Simulation summary

r²SCAN+rVV10 run on RhTaS4 (space group Pmn21) finished: bandgap pressure coefficient αP = -42.1 meV/GPa, calculated band gap volume deformation potential = 1.45 eV, calculated volume deformation potential of the minimum direct band gap = 1.61 eV, B = 34.4 GPa
r2SCAN run on ScLiSeS (space group R3m) finished: calculated Eg^dir = 2.40 eV
r²SCAN+U run on NiTlNa2O4 (space group P2/m) finished: formation energy per atom = -1.23 eV/atom
r²SCAN+U+rVV10 run on NiCeCl6 (space group P-31m) finished: me* (DOS) = 41 m_0, CB effective density of states at room temperature = 6.5e+21 per cm³, separation between the lowest conduction band and the next one of the same spin = 0.00 eV, hole effective mass mh* = 3.9 m_0, valence band DOS mass = 5.9 m_0, effective density of states for holes at room temperature = 3.6e+20 per cm³
HSE06 run on U3O8 (space group Cmmm) finished: calculated Eg^dir = 2.71 eV
HSE06 run on V2AlTe4 (space group Fd-3m) finished: calculated bandgap = 0.00 eV
r2SCAN run on Rh2SiAs (space group Pmn21) finished: EFG Vzz (Si) = 3.44 ×10²¹ V/m², asymmetry parameter of the electric field gradient at Si = 0.92, EFG Vzz (As) = -9.53 ×10²¹ V/m², asymmetry parameter of the electric field gradient at As = 0.61, As quadrupolar coupling constant CQ (absolute value) = 71.7 MHz, highest As NQR frequency = 38.0 MHz
r2SCAN run on InCoY3 (space group P-1) finished: average atomic basin volume of yttrium from Bader analysis = 20.0 Å³, average atomic basin volume of cobalt from Bader analysis = 29.5 Å³, average atomic basin volume of indium from Bader analysis = 40.8 Å³